Calculated properties

C on Hf's site near the interface of monoclinic HfO2(001) on amorphous SiO2, 0.4 Å into the monoclinic HfO2 from interface 2, at a site bonded to 7 O by HSE06 (remark: one site in one model; includes a wider rearrangement of the stack; its depth differs with its charge; this method missed its lab check) → transition level above valence band of monoclinic HfO2 (0/-2) 4.52 eV, transition level below conduction band of monoclinic HfO2 (0/-2) 1.16 eV, transition level above valence band of amorphous SiO2 (0/-2) 5.13 eV, transition level below conduction band of amorphous SiO2 (0/-2) 2.34 eV